monoclinic Pb6SSeTe4 (Cm, monoclinic), ε_biax = -1% in the (100) plane / PBEsol / calculated smallest direct gap 0.310 eV
Hg$_{3}$Mg$_{2}$SSe$_{4}$ (R3m) / GW (G0W0@r2SCAN) / calculated smallest direct gap 0.545 eV
Cu4Sb4Se3STe4 (Pm), -3% biaxial strain in the (001) plane / r2SCANh / calculated smallest direct gap 1.094 eV
Sc2Si4O11 (P-1), -1.6% uniaxial strain along [100] / GW (G0W0@HSE06) / calculated smallest direct gap 7.651 eV